DFT results

Crystal, Symmetry, System, Method, Remark, Result
In₂TeS, "Fmmm, No. 69", +1.6% biaxial strain in the (001) plane, PET-MAD-S 1.6 (machine-learned potential), -, volume 31 Å³ per atom
In₄ClI₃, "P3m1, No. 156", -, PBE+D3(BJ), doubtful: the gap is so narrow that the bands may be inverted, electron effective mass 0.55 electron masses
GeSi7, C2/m, +1.5% biaxial strain in the (010) plane, MACE-MPA-0 (machine-learned potential), -, volume 21 Å³ per atom
Zn₂SO, "Cm, No. 8", +1.5% shear strain between [001] and [100], HSE06@PBE, -, theoretical smallest direct gap 2.660 eV